Calculated properties

Sr4Hf3RuO12 (P4/mmm) / DFT-HSE06 / theoretical VBM–CBM gap: 0.0 eV
EuNi₄Sb₂ (P4₂/mnm, No. 136) / HSE12s / theoretical VBM–CBM gap: 0.0 eV
C₁₂H₁₀Cl₂ZnN₂O₄ (P1̄, No. 2) / DFT-r2SCAN / theoretical VBM–CBM gap: 2.7 eV
ordered AlZrSe₁.₅S₁.₅ (Pm, No. 6), same cell size and shape as Sc₂Zr₂Se₃S₃ / DFT-HSE06 / theoretical VBM–CBM gap: 0.0 eV
Mo3VTe8 (Pmm2) / rVV10 / theoretical VBM–CBM gap: 0.0 eV
ordered CuAl₀.₅In₀.₅O₂ (R3̄m, No. 166), same cell size and shape as Cu₂InGaO₄ / DFT-PBEsol / theoretical VBM–CBM gap: 0.5 eV
W₃S₂Se₄ (P3m1, No. 156) / rev-vdW-DF2 / theoretical VBM–CBM gap: 0.7 eV
IrSi (P2₁/c, No. 14) / HSE12s / theoretical VBM–CBM gap: 0.0 eV
NbSiSe (P4/nmm), +0.8% biaxial strain in the (001) plane / rSCAN / theoretical VBM–CBM gap: 0.0 eV
ZrSe₃ (Cmcm, No. 63), under 4 GPa / GFN1-xTB (tight binding) / theoretical VBM–CBM gap: 0.0 eV [measured: ZrSe3 (ZrSe3 type, P21/m) at ambient pressure: optical gap 1.25 eV]
YTeS (Cm, No. 8), same cell size and shape as YSeS / r²SCAN+rVV10 / theoretical VBM–CBM gap: 1.3 eV
VMoB₂ (Amm2, No. 38) / DFT-PBEsol / theoretical VBM–CBM gap: 0.0 eV